| Crystal | Case | Functional | Remark | Result |
|---|---|---|---|---|
| perovskite (BaTiO3)_8 cell with 2 H inserted interstitially and 1 of the Ba sites left empty | lowest-energy config. found, stress = 0, SG P1, pseudocubic a ≤ b ≤ c | LDA | not checked against measurements; includes local shifts around the defects | mean polar displacement of Ti along a 0.021 Å; mean polar displacement of Ti along b 0.096 Å; mean polar displacement of Ti along c 0.104 Å |
| amorphous 1:1:2 indium-gallium-zinc oxide | O atom (bonded to 2 In and 2 Zn; 3.96 Å from the defect) at interstitial H (charge +1; as a hydroxyl; nearest metals Zn at 2.2 Å, Zn at 2.4 Å, Zn at 2.5 Å, Ga at 2.5 Å and In at 2.7 Å) | r2SCAN | not checked against measurements; a learned potential made the glass; without the cell's charged background, about 0.2 eV higher per unit of positive charge; with the core hole its sign may differ | initial-state O 1s binding-energy shift (relative to its element's mean in the defect-free film) 0.29 eV; initial-state O 1s binding-energy shift (relative to the same atom without the defect) -0.05 eV |
| a-InGaZnO4 (low density, 5.24 g/cc) | O atom (of a hydroxyl; neighbours Zn at 2.12 Å (which has 4 O), In at 2.29 Å (5 O), In at 2.60 Å (6 O); H at 0.986 Å; 0.99 Å from the defect) at interstitial H (charge +1; as a hydroxyl; nearest metals Zn at 2.6 Å, Zn at 2.6 Å, In at 2.8 Å, In at 2.9 Å and Ga at 3.2 Å) | r2SCAN | such values missed their lab check; a learned potential made the glass | quadrupole coupling C_Q of ¹⁷O -5.01 MHz; field-gradient asymmetry η 0.43 |
| CoCp(CO)2 adsorbed on Co(0001) | - | rev-vdW-DF2 | - | shortest bond from adsorbate Co to surface Co 2.47 Å; shortest bond from adsorbate C to surface Co 1.97 Å; shortest bond from adsorbate O to surface Co 2.09 Å; longest Co-C bond length within the adsorbate 2.12 Å; longest C-C bond length within the adsorbate 1.43 Å; C-O bond length within the adsorbate 1.25 Å |
| monoclinic hafnium oxide | Ru at an interstitial site (Ru_i), spin state with total moment 1 μB for defect charge +1 and 0 μB for defect charge 0 | r2SCAN | the host also self-traps holes; from an extrapolated curve; such barriers missed their lab check, and real ones can be far lower | classical capture barrier from the configuration-coordinate curves (hole capture at charge 0) 1.80 eV |
| one Mn atom on substrate-free graphene with a V6 hole (one C6 ring removed) and one F attached to each of its 6 rim atoms | at the energy maximum along the penetration reaction coordinate | r2SCAN+rVV10 | the top is a crossing of two electronic states | distance from the sheet's mid-plane 0.98 Å; Bader charge of Mn 1.33 e; shortest Mn-F distance 2.06 Å; deformation energy of the sheet 0.92 eV |
| aqueous half-reaction [Fe(C4H4O6)(H2O)4]⁺ + e⁻ ⇌ [Fe(C4H4O6)(H2O)3] + H2O | ligand, in any protonation state: L-tartrate | PBE0-D3(BJ)/SMD//B3LYP-D4 with no outer waters and a literature proton hydration energy | the same calculation in ωB97M-V/SMD missed its lab check; the method's mean absolute error on like measurements is 0.38 V | standard reduction potential vs SHE 0.82 V |
| the gas-phase reaction Ga(EtCp) → Ga + EtCp | - | a collision-limit estimate on CCSD(T)//PBE0-D3(BJ) | not checked against measurements | log10 of an upper bound on the high-pressure rate constant in s⁻¹ (200 °C) -21.3; log10 of an upper bound on the high-pressure rate constant in s⁻¹ (300 °C) -14.6; log10 of an upper bound on the high-pressure rate constant in s⁻¹ (400 °C) -9.9 |